At the RPBE level, Mo2Pt2Cu intermetallic [I4mm, no. 107] (on the lattice of Mo2Ag2Cu) shows a density of electronic states g(E) within roughly 0.2 eV on either side of the Fermi level of 0.683 states/eV per atom. According to PBE, B2 FeCo [Pm-3m, no. 221] has a density of electronic states g(E) within roughly 0.2 eV on either side of the Fermi level of 0.719 states/eV per atom, an avg. Fermi velocity vF of 3.432 10⁵ m/s, a spin polarisation near the Fermi level of -61.56 %, a Hill shear modulus of 92.08 GPa, an E_Hill of 238.0 GPa and an elastic stiffness constant C11 of 264.4 GPa. According to rev-vdW-DF2, yttrium monochloride (YCl) [F-43m, no. 216] has a density of electronic states g(E) within roughly 0.2 eV on either side of the Fermi level of 1.224 states/eV per atom, an avg. Fermi velocity vF of 2.230 10⁵ m/s and an energy difference ΔE with respect to the R-3m phase of 520.7 meV atom⁻¹. At the WC level, ZrNiSi2 [P4/mmm] (on the lattice of TiNiSi2) shows a density of electronic states g(E) within roughly 0.2 eV on either side of the Fermi level of 0.396 states/eV per atom, an avg. Fermi velocity vF of 5.144 10⁵ m/s and a largest atomic spin magnetic moment of 0.000 μ_B. According to PBEsol, Ti2GaAl [P4/mmm] (+4.5% uniaxial strain along [110]) has a density of electronic states g(E) within roughly 0.2 eV on either side of the Fermi level of 0.864 states/eV per atom and an avg. Fermi velocity vF of 3.385 10⁵ m/s. At the r²SCAN level, MoW6Co [P-6m2] shows a density of electronic states g(E) within roughly 0.2 eV on either side of the Fermi level of 1.055 states/eV per atom, a spin polarisation near the Fermi level of -25.88 % and a largest atomic spin magnetic moment of 1.649 μ_B. At the LDA level, Zr3GeSn2 [Cm, no. 8] shows a density of electronic states g(E) within roughly 0.2 eV on either side of the Fermi level of 0.376 states/eV per atom. At the vdW-DF-cx level, L12 Ir3Hf shows a density of electronic states g(E) within roughly 0.2 eV on either side of the Fermi level of 0.690 states/eV per atom, an avg. Fermi velocity vF of 5.077 10⁵ m/s, a Hill shear modulus of 163.7 GPa, an E_Hill of 416.9 GPa, an elastic stiffness constant C11 of 440.3 GPa and an elastic stiffness constant C12 of 239.1 GPa. According to optB88-vdW, TiSSe [P3m1] has a density of electronic states g(E) within roughly 0.2 eV on either side of the Fermi level of 0.213 states/eV per atom and an avg. Fermi velocity vF of 3.305 10⁵ m/s. At the r²SCAN level, La2AlAs3 (lanthanum aluminum arsenide) [P-6m2, no. 187] (on the lattice of Y2AlAs3) shows a density of electronic states g(E) within roughly 0.2 eV on either side of the Fermi level of 0.527 states/eV per atom. At the WC level, manganese(II) telluride (MnTe) [P63/mmc, no. 194] (+2% biaxial strain in the (11-20) plane) (remark: doubtful) shows a density of electronic states g(E) within roughly 0.2 eV on either side of the Fermi level of 0.307 states/eV per atom. According to rSCAN, Au2PdIn intermetallic [P4/mmm, no. 123] (-3% biaxial strain in the (001) plane) has a density of electronic states g(E) within roughly 0.2 eV on either side of the Fermi level of 0.377 states/eV per atom and an avg. Fermi velocity vF of 7.994 10⁵ m/s.